DFT results

Formula; Method; Remark; Migration energy of the Ag–vacancy pair on Ru sites along [1-100] [eV]; Migration energy of the Ag–vacancy pair on Ru sites along [11-2-6] [eV]
Ag diffusion along the (11-21)[1-100] symmetric tilt grain boundary in hcp Ru; DFT (PBEsol); the same calculation in r2SCAN missed its lab check; 1.75; 1.75